First-principles data

| Crystal | Symmetry | Functional | Density of states within about 0.2 eV of the Fermi level [states/eV per atom] | Mean Fermi velocity [10⁵ m/s] | Shear modulus (Hill average) [GPa] | Young's modulus (Hill average) [GPa] | Elastic constant C11 [GPa] | Elastic constant C12 [GPa] |
|---|---|---|---|---|---|---|---|---|
| Zr2MoRh | P4/mmm | GGA-PBEsol | 0.864 | 3.295 | 50.02 | 136.8 | 228.3 | 176.6 |